Calculated properties

Compound; Case; Theory; Remark; Result
Tb-substituted polar orthorhombic HfO₂ with Tb on 6.25% of cation sites and 1.56% of the O sites vacant to compensate it; zero stress, single Hf₃₀Tb₂O₆₃ SQS, homogeneous polarization switching via the tetragonal phase; HSE06 on r2SCAN+rVV10 geometries; "the tetragonal structure is distorted; 4f levels left out"; calculated band gap (at the transition state) 5.44 eV
one Ta atom on free-standing monolayer 1H-MoS2 with one S vacancy in the upper face, at 6% biaxial tension; where it lands from above, in a periodic sheet of 80 atoms; HSE06+rVV10 on r2SCAN+rVV10 geometries; -; "HOMO level, with the atom-side vacuum level as zero -5.92 eV; LUMO energy relative to the vacuum level on the atom's side -5.12 eV"
amorphous In-Zn oxide (In:Zn = 5:1); "O atom (bonded to 4 In; 3.95 Å from the defect) at an O vacancy holding two H (charge +2; as one H on metal and a hydroxyl; the missing O was bonded to 3 In; nearest metals In at 1.9 Å, In at 2.2 Å, In at 2.7 Å, In at 3.1 Å and In at 3.3 Å)"; LAK on r2SCAN geometries; "such values missed their lab check; a learned potential made the glass"; C_Q(¹⁷O) 0.92 MHz
aqueous cleavage of the Si-B bond of Si(OH)3-BH3⁻ (a cluster model of boron-doped silicon) by F⁻; dissociative reaction path, 1 M etchant, 3 added explicit waters; ωB97M-V/SMD//B3LYP-D4; "this method missed its lab check; continuum solvation is poor at so high a charge"; "free energy of activation ΔG_act (25 °C, max. rise from reactants or any prior minimum) 153.5 kJ mol⁻¹; base-10 logarithm of the per-bond Eyring rate in s⁻¹ at 25 °C and an etchant concentration of 1 mol L⁻¹ -14.1; log10 k_Eyring (second order, per bond, k in L mol⁻¹ s⁻¹, dilute limit, 25 °C) -14.1"
diamond(100)-(2×1), with one H on each dimer atom; etch step (*C)2(*CH)CH + H2O(g) → (*C)2CH(OH) + *CH2 (H2O breaking the C-C dimer bond), 1.01 nm² cell; RPBE//r2SCAN+rVV10; "r2SCAN+rVV10 missed its lab check on barriers; the saddle may be that of another motion"; "activation energy from the adsorbed state 3.61 eV; TS energy relative to isolated reactants 3.67 eV; reverse barrier 1.29 eV; ΔE‡_overall (maximum of Ej − Ei with state j after state i) 3.67 eV"
solid Ir(C12H15Si)(cod) (C12H15Si has SMILES C[Si](C)(C)[c-]1ccc2ccccc21); molecular crystal, space group Pbca, 8 formula units per primitive cell, hypothetical packing copied from the Co analogue; r2SCAN-D4//rev-vdW-DF2; the same calculation in rev-vdW-DF2 missed its lab check on differences between like compounds; "electronic sublimation energy (no vibrational corrections) 117.5 kJ mol⁻¹; sublimation enthalpy at 298 K from the static energy with a −2RT correction 112.5 kJ mol⁻¹; static sublimation energy (D4 dispersion term only) 85.3 kJ mol⁻¹"
adsorbed PCl₃ on a bare monoclinic HfO₂ (-111) surface; coverage 0.76 per nm², reacted: split into PCl2 (on Hf and O) and Cl (on Hf), 1 P-Cl bond opened; ωB97M-V//r2SCAN+rVV10; "not checked against measurements; other products may be lower"; reactive chemisorption energy, gas-phase reference (negative = exothermic) -3.28 eV
α-cristobalite SiO₂(101) slab bearing 4.9 single silanols (≡Si-OH) per square nanometer of surface; band of the bend of OH bonded to Hf and Si (one mode per cell) at the reacting site after the step O-HfI3* + H2S → O-HfI2(SH)* + HI (earlier: HfI4 binds at O-H and loses I as HI), slab model with a cell area of 1.6 nm²; rev-vdW-DF2; "not checked against measurements; the product may have lower forms"; surface-normal component of the infrared intensity per cell 140 km/mol